First-principles data

Calculations on the recoil ejection of OH from the surface of rearranged form of amorphous HfO2 with F, then modified (added HF: 0.8 per nm²) (COM kick to OH along the outward normal, E_recoil = 11.13 eV, 2 O-Hf bonds to slab, group's O at depth 2.52 Å from topmost atom, A_cell = 1.19 nm², T = 0 K, one run) with r²SCAN molecular dynamics (remark: a learned potential made the glass) yield a kinetic energy of the OH along the normal (at 4.75 fs) of 10.49 eV, a kinetic energy of the OH along the normal (at 9.24 fs) of 9.09 eV, a kinetic energy of the OH along the normal (at 15.04 fs) of 6.56 eV, a kinetic energy of the OH along the normal (at 21.6 fs) of 4.08 eV, a kinetic energy of the OH along the normal (at 29.87 fs) of 2.57 eV and a kinetic energy of the OH along the normal (at 40.35 fs) of 1.81 eV.